Simulation summary

formula  symmetry  method  m* of holes parallel to the (001) plane [mₑ]  effective mass of holes in the c direction [mₑ]
TlCrS2  R3m  r²SCAN  1.5  0.28